Calculated properties

MoO2(C2H5)Cl* → MoO2Cl* + C2H5* on Mo(110) | harmonic transition-state theory on r2SCAN+rVV10//rev-vdW-DF2 (remark: the same calculation in rev-vdW-DF2 missed its lab check on barriers; the barrier may be too low, as DFT didn't follow the whole path; an earlier saddle may be higher) | log10 of the forward rate constant in s⁻¹ (200 °C) 8.4 | log10 of the forward rate constant in s⁻¹ (300 °C) 9.1 | log10 of the forward rate constant in s⁻¹ (400 °C) 9.6 | log10 of the backward rate constant in s⁻¹ (300 °C, per site at unit coverages) 5.8
surface reaction cyclo[CCCH2CH2CCCH2CH](ads) → cyclo[CCCH2CH2CCCHCH](ads) + H(ads) on Ru(0001) | harmonic transition-state theory on rev-vdW-DF2 (remark: this method missed its lab check on barriers) | log10 of the forward rate constant in s⁻¹ (200 °C) 7.5 | log10 of the forward rate constant in s⁻¹ (300 °C) 8.6 | log10 of the forward rate constant in s⁻¹ (400 °C) 9.3 | log10 of the backward rate constant in s⁻¹ (300 °C, per site at unit coverages) 4.9
Langmuir–Hinshelwood step H* + Ti(CH3CH(CH3)O)(NH2)* → CH3CH(CH3)OH* + Ti(NH2)* on TiN(100) (N/Ti-terminated) | harmonic transition-state theory on rev-vdW-DF2 (remark: this method missed its lab check on barriers) | log10 of the forward rate constant in s⁻¹ (200 °C, per site at unit coverages) -13.2 | log10 of the forward rate constant in s⁻¹ (300 °C, per site at unit coverages) -8.6 | log10 of the forward rate constant in s⁻¹ (400 °C, per site at unit coverages) -5.3 | log10 of the backward rate constant in s⁻¹ (300 °C, per site at unit coverages) 10.0
the reaction MoO2I* → MoOI* + O* on Si-terminated tetragonal MoSi2(112) | harmonic transition-state theory on optB88-vdW//rev-vdW-DF2 (remark: the same calculation in rev-vdW-DF2 missed its lab check on barriers; the surface itself rearranges; only an estimate, as no saddle converged) | log10 of the forward rate constant in s⁻¹ (200 °C) 6.1 | log10 of the forward rate constant in s⁻¹ (300 °C) 7.3 | log10 of the forward rate constant in s⁻¹ (400 °C) 8.1
surface reaction cyclo[C(CHC)CCHCHCH](ads) → cyclo[C(CHC)CCCHCH](ads) + H(ads) on Rh(211) | harmonic transition-state theory on RPBE//rev-vdW-DF2 | log10 of the forward rate constant in s⁻¹ (200 °C) 6.7 | log10 of the forward rate constant in s⁻¹ (300 °C) 7.9 | log10 of the forward rate constant in s⁻¹ (400 °C) 8.7 | log10 of the backward rate constant in s⁻¹ (300 °C, per site at unit coverages) 7.9
reaction IrO(EtCp)* → Ir(EtCp)* + O* on Ir(111) | harmonic transition-state theory on r2SCAN+rVV10//rev-vdW-DF2 (remark: the same calculation in rev-vdW-DF2 missed its lab check on barriers) | log10 of the forward rate constant in s⁻¹ (200 °C) 8.5 | log10 of the forward rate constant in s⁻¹ (300 °C) 9.5 | log10 of the forward rate constant in s⁻¹ (400 °C) 10.2 | log10 of the backward rate constant in s⁻¹ (300 °C, per site at unit coverages) 5.7
reaction iPr-amd* → CH3CH(CH3)NCCH3* + CH3CH(CH3)N* on Si-terminated CoSi2(111), iPr-amd: N,N'-diisopropylacetamidinate | harmonic transition-state theory on r2SCAN+rVV10//rev-vdW-DF2 (remark: the same calculation in rev-vdW-DF2 missed its lab check on barriers) | log10 of the forward rate constant in s⁻¹ (200 °C) 3.9 | log10 of the forward rate constant in s⁻¹ (300 °C) 5.6 | log10 of the forward rate constant in s⁻¹ (400 °C) 6.7 | log10 of the backward rate constant in s⁻¹ (300 °C, per site at unit coverages) 3.1
reaction Al(CH3)(Cp)* → Al(CH3)* + (Cp)* on Al-terminated Al3Ti(110) | harmonic transition-state theory on RPBE//rev-vdW-DF2 | log10 of the forward rate constant in s⁻¹ (200 °C) 10.7 | log10 of the forward rate constant in s⁻¹ (300 °C) 11.1 | log10 of the forward rate constant in s⁻¹ (400 °C) 11.3 | log10 of the backward rate constant in s⁻¹ (300 °C, per site at unit coverages) 7.7
reaction NH* + O* → OH* + N* on Al/Ni-terminated NiAl(110) | harmonic transition-state theory on RPBE//rev-vdW-DF2 | log10 of the forward rate constant in s⁻¹ (200 °C, per site at unit coverages) -2.8 | log10 of the forward rate constant in s⁻¹ (300 °C, per site at unit coverages) 0.0 | log10 of the forward rate constant in s⁻¹ (400 °C, per site at unit coverages) 1.9 | log10 of the backward rate constant in s⁻¹ (300 °C, per site at unit coverages) 6.2
H-transfer step from adsorbed CH2CH to the Co(0001) surface, CH2CH* → CH2C* + H* | harmonic transition-state theory on r2SCAN+rVV10//rev-vdW-DF2 (remark: the same calculation in rev-vdW-DF2 missed its lab check on barriers) | log10 of the forward rate constant in s⁻¹ (200 °C) 9.5 | log10 of the forward rate constant in s⁻¹ (300 °C) 10.2 | log10 of the forward rate constant in s⁻¹ (400 °C) 10.7 | log10 of the backward rate constant in s⁻¹ (300 °C, per site at unit coverages) 7.8
SiF* → F* + Si* on the Si-terminated C54-TiSi2(111) surface | harmonic transition-state theory on optB88-vdW//rev-vdW-DF2 (remark: the same calculation in rev-vdW-DF2 missed its lab check on barriers; the surface itself rearranges) | log10 of the forward rate constant in s⁻¹ (200 °C) 3.5 | log10 of the forward rate constant in s⁻¹ (300 °C) 5.2 | log10 of the forward rate constant in s⁻¹ (400 °C) 6.3 | log10 of the backward rate constant in s⁻¹ (300 °C, per site at unit coverages) 5.2